First-principles data

r2SCAN predicts that Ni4Pd4ScSn8Zr7 (#44) has a volume of 20.3 Å³/atom.
r2SCAN gives AsBi8C20In9Pb3Ti8Zr28 (#156) a volume of 18.5 Å³/atom.
G0W0 from r2SCAN predicts that Al2S5SiTe2Tl4 (#2) has a computed band gap by G0W0 of 2.05 eV.
the study of a defect (r2SCAN+rVV10, against HSE06's band edges) gives substitutional Al on the Sn site (Al_Sn) in ordered ZnSnSb0.5P1.5 (#5) a defect's formation energy in mid-gap, under the growth that favours it of 0.14 eV.
r2SCAN predicts that PdTa6Te (#11) has a density of 14.45 g/cm³, a cohesive energy of 6.88 eV/atom and a states at Fermi level of 0.553 per eV per atom.
r2SCAN predicts that Be4NaO7Ta (#186) has a net magnetic moment of 0.00 μB/atom.
PBEsol predicts that CsBi6Hf15N12 (P-31m) has a formation energy of -1.37 eV/atom.
r2SCAN gives dilute-limit As incorporation in Co3Ge4W (#146) a heat of solution of As of 0.03 eV, a heat of solution of As at saturation of 0.35 eV, a change of volume by one atom of As of 0.9 Å³ and an excess of the heat at saturation over that from the element of 0.31 eV.
PBEsol gives MgNi3Sb3ZnZr (#8) (compare: mixture) a volume in PBEsol of 17.98 Å³ per atom and a formation energy in PBEsol of -0.482 eV per atom.
HSE06 predicts that Be2MgS3 (#160) has a volume of 16.0 Å³/atom.
r2SCANh predicts that Ba4PoS3 (C2/m) has a net magnetic moment of 0.00 μB/atom.
r2SCAN gives GdYAl2O6 (Pmn21) a formation energy of -3.61 eV/atom.
r2SCAN gives LuTi8O6 (P2/m) a formation energy of -2.34 eV/atom.
r2SCAN predicts that B4FMgSc3 (#156) has a formation energy of -1.19 eV/atom.
r2SCAN gives La2Ni4ScZr (#25) a bulk modulus of 62 GPa.
the study of adsorption in HSE06+D4 (starting from r2SCAN+rVV10's structures) predicts that the (102) surface plane of ordered Hg0.25Cd0.75Te (#121) has an adsorption energy of O by HSE06+D4 of 2.24 eV, an adsorption energy of S by HSE06+D4 of 0.65 eV and an adsorption energy of O less that of S by HSE06+D4 of 1.59 eV.
r2SCAN gives the (01-12) surface plane of MgPt3 (#166) (remark: perhaps lowered by a distortion) a surface energy of 1.19 J/m2.
r2SCAN predicts that Cs2Hg3C22 (Cmmm) has a volume of 14.0 Å³/atom.
r2SCAN predicts that ordered Ga0.5Al0.5O (#166) has a formation energy of -2.41 eV/atom.
r2SCAN predicts that Ge5KNi10 (#123) has a density of 7.26 g/cm³, an energy above competing phases of 100 meV/atom, a cohesive energy of 4.33 eV/atom and a states at Fermi level of 0.36 per eV per atom.
HSE06 predicts that Sr3Cu3Mn2O4Se3 (Pm) has a computed band gap of 0.00 eV.
r2SCAN gives TiSnB2O3N2 (P312) a net magnetic moment of 0.00 μB/atom.
r2SCANh predicts that BGaGe11Mn11O36 (#1) (remark: the magnetic order is undecided) has a net magnetic moment of 0.08 μB/atom.
r2SCAN+U, scaled to measurement predicts that CaGaHfLaO6 (#7) has an energy of Mn²⁺'s emission from r2SCAN+U of 2.13 eV.